Q: What does r2SCAN give for FrCdCl3 (Pm-3m, No. 221) ([110]–[001] shear strain: +1.5%)?
A: The strain energy is 0.335 meV/atom and the shear stress is 0.243 GPa.

Q: What does SCAN give for ordered Ga0.5Al0.5As (P3m1, No. 156) ((0001) biaxial strain, ε∥ = +1.5%, ε⊥ = 0)?
A: The strain energy is 5.837 meV/atom and the average in-plane stress (σxx + σyy)/2 (tensile > 0) is 2.690 GPa.

Q: What does PET-OMAD-S (machine-learned potential) give for cubic perovskite cesium magnesium trichloride?
A: The longitudinal wave speed cL in a polycrystal is 4.289 km/s, the isotropic aggregate VS is 2.501 km/s and the θD from the mean sound velocity is 281.0 K.

Q: What does r2SCAN give for La4Ga3Si5 (Cm, No. 8) (remark: without LO-TO splitting)?
A: The maximum zone-center phonon frequency (no LO-TO splitting) is 392 1/cm.

Task: estimate the r2SCAN result for Rb2AgIrCl6 (P-3m1).
Answer: average electron effective mass 1.27 mₑ

Task: estimate the PBEsol result for PtIn4 (Pm-3m) (remark: without LO-TO splitting).
Answer: maximum zone-center phonon frequency (no LO-TO splitting) 244 1/cm

Task: estimate the LDA result for ordered Ga0.8Al0.2P0.4As0.6 (R3m, No. 160).
Answer: formation energy from the elements -0.40 eV/atom

Q: What does HSEsol give for ordered Al0.5In0.5P0.25As0.25Sb0.5 (Fmm2, No. 42)?
A: The lowest ω_opt(Γ) (< 0 if imaginary) is 64.17 1/cm.

Task: estimate the PBEsol result for argutite (germania) ([001]–[110] shear strain: +6.75%).
Answer: strain energy 19.58 meV/atom and shear stress 9.861 GPa

Task: estimate the PBE0 result for Fr2PI5 (I4mm, No. 107).
Answer: Hill-averaged shear modulus GH 3.85 GPa, Young's modulus E in the Hill approximation 9.74 GPa, elastic stiffness constant C11 10.76 GPa, elastic stiffness constant C12 3.68 GPa, elastic stiffness constant C13 5.54 GPa and elastic stiffness constant C33 11.37 GPa

Task: estimate the HSE06 result for Nb5In (P4/mmm, No. 123).
Answer: calculated energy gap 0.00 eV

Q: What does HSE06 give for ordered In0.25Al0.75P0.5Sb0.5 (Cm, No. 8)?
A: The atomic volume is 25.8 A^3/atom.